- ScMnAl5 (P4/mmm): r2SCAN scandium 3d occupation number per atom 2.2, mean energy of the filled scandium 3d states measured from the Fermi level -2.07 eV, manganese 3d occupation number per atom 6.0, mean energy of the filled manganese 3d states measured from the Fermi level -2.05 eV, aluminum 3p occupation number per atom 2.2, mean energy of the filled aluminum 3p states measured from the Fermi level -3.38 eV
- orthorhombic CaCr2O4 (No. 63): HSE06 computed Eg^dir 4.30 eV
- tetragonal KPaO2Se (No. 99): r2SCAN average partial charge on potassium by Bader partitioning 0.80 e, average partial charge on protactinium by Bader partitioning 2.79 e, average partial charge on oxygen by Bader partitioning -1.21 e, average partial charge on selenium by Bader partitioning -1.16 e
- orthorhombic Mg6Ir11B5 (No. 25): r2SCAN NN Ir–B separation 2.12 Å, closest Mg–Mg contact distance 2.65 Å, NN Mg–Ir separation 2.66 Å
- orthorhombic MnCoAs2 (No. 58): r2SCAN average spin moment ms per Mn site including the moments it induces 3.3 μ_B, average spin moment ms per Co site including the moments it induces 0.98 μ_B
- monoclinic Na3LaNp2Se6 (No. 12): r²SCAN+rVV10 average Bader volume of Na 9.7 Å^3, average Bader volume of La 21.8 Å^3, average Bader volume of Np 22.2 Å^3, average Bader volume of Se 38.3 Å^3
- tetragonal VCo2Ga3 (No. 123): r2SCAN NN Co–Ga separation 2.46 Å, closest V–V contact distance 2.73 Å
- tetragonal NbNi14Ge (No. 123): r2SCAN magnetic moment 0.00 Bohr magnetons per atom
- orthorhombic CsZnUTe3 (No. 63): r²SCAN+rVV10 U local moment 2.81 μ_B
- hexagonal Na6ZnS4 (No. 186): r2SCAN EFG tensor eigenvalue Vzz for Zn 0.32 ×10²¹ V/m², Zn quadrupolar asymmetry parameter ηQ 0.00, size of the Zn NMR quadrupolar coupling CQ 0.951 MHz, frequency of the uppermost Zn NQR line 0.285 MHz
- orthorhombic Mg3Rh2Ag (No. 65): r2SCAN interband part of Im ε(ω) at a photon energy of 0.5 eV 39, interband part of Im ε(ω) at a photon energy of 0.75 eV 46, interband part of Im ε(ω) at a photon energy of 1 eV 39, interband part of Im ε(ω) at a photon energy of 1.25 eV 31, interband part of Im ε(ω) at a photon energy of 1.5 eV 24, interband part of Im ε(ω) at a photon energy of 2 eV 15
- monoclinic Cu3ZnF8 (No. 8): r²SCAN+U EFG tensor eigenvalue Vzz for Zn 1.07 ×10²¹ V/m², Zn quadrupolar asymmetry parameter ηQ 0.79, size of the Zn NMR quadrupolar coupling CQ 3.15 MHz, frequency of the uppermost Zn NQR line 0.862 MHz
- tetragonal SrPd4SnAs2 (No. 123): r2SCAN average Bader volume of Sr 17.9 Å^3, average Bader volume of Pd 20.0 Å^3, average Bader volume of Sn 17.5 Å^3, average Bader volume of As 20.7 Å^3
- trigonal Sc3NiPd2 (No. 164): r2SCAN formation energy per atom -0.75 eV atom⁻¹
- cubic LaAu4As (No. 216): r2SCAN N(EF) with SOC 0.06 per eV per atom
- cubic GaVF3 (No. 221): r²SCAN+U hull distance 194 meV per atom, mass density 4.19 g/cc